Simulation summary

Calculations on Cs₄(CN)Br₃ [R3m, No. 160] with diffusion Monte Carlo on cohesion (with LDA's fixed nodes) yield a diffusion Monte Carlo cohesive energy of 3.73 eV per atom.

With r2SCAN+rVV10, we obtain for Li₂IrTeSe₅ [P2₁/m, No. 11] a net magnetic moment μ of 0.00 μB per atom.

With r2SCAN+U+rVV10, we obtain for Sn₃VO₅ [P2₁/c, No. 14] an energy gain of the FM state over the most stable alternative spin configuration of -19 meV per magnetic atom.

Calculations on CaPt3P2F2 [C2/m] with r²SCAN yield a cell volume per atom of 15.6 Å³ per atom.

Calculations on CaMnGe [P-62m, No. 189] with r²SCAN yield a theoretical density of 4.42 g/cc, an E_coh of 3.58 eV per atom and an electronic density of states at the Fermi level N(E_F) of 0.051 per eV per atom.

With r²SCAN, we obtain for a (211)-oriented surface of Co₃CuAl₄ [Im-3m, No. 229] a work function Φ of 4.57 eV.

With r²SCAN, we obtain for PtRh₃Te₈ [P-3m1, No. 164] a net magnetic moment μ of 0.00 μB per atom.

Calculations on In₂GeSe₅ [Pc, No. 7] with r2SCAN+rVV10 yield a formation energy per atom of -0.52 eV per atom.